First-principles data

Crystal, System, Method, Remark, Mean length of the stretching bonds [Å], Cartesian force constant between the bond's two atoms (along the bond) [eV/Å²], Share of the named motion in the band [%]
α-cristobalite SiO2(101) with 4.9 single silanols per nm², "band of the Si-O stretch of O bonded to Hf and Si (mixed with the Hf-O stretch of O bonded to Hf and Si; motion of the slab's own bonds; one mode per cell) at the reacting site after the step O-Hf(C5H5)(NMe2)2* → O-HfH(C5H5)(NMe2)* + MeN=CH2 (earlier: HfCp(NMe2)3 binds at O-H and loses NMe2 as HNMe2), 1.6 nm² cell", r2SCAN+rVV10, the product may have lower forms, 1.606, 26.3, 57